Computed values

Calculations on the vacancy–niobium complex (V_O–Nb_Hf) in monoclinic hafnium dioxide in P21/c, no. 14 (charge -1, spin 1, on the O site with 4 Hf at a mean 2.20 Å, about C1 symmetry, nucleus: Nb with 6 O at 2.12 to 2.26 Å, part of the defect and with the most spin) with DD-PBE0 on HSE06 geometries (remark: transition-metal guests' couplings missed their lab check; much of the isotropic part may be the PAW potential's error; the PAW potential put a test molecule's isotropic part far off; the orbital term is left out, and may be large) yield an isotropic ⁹³Nb hyperfine coupling a of -176 MHz. With DD-PBE0 on HSE06 geometries, we obtain for niobium at the gallium position in β-gallia (charge +1, spin 1/2, on the Ga site with 6 O at a mean 2.00 Å, about Cs symmetry, nucleus: Nb with 6 O at 1.97 to 2.14 Å, part of the defect and with the most spin) (remark: transition-metal guests' couplings missed their lab check; much of the isotropic part may be the PAW potential's error; the PAW potential put a test molecule's isotropic part far off; the orbital term is left out, and may be large) an isotropic ⁹³Nb hyperfine coupling a of -157 MHz.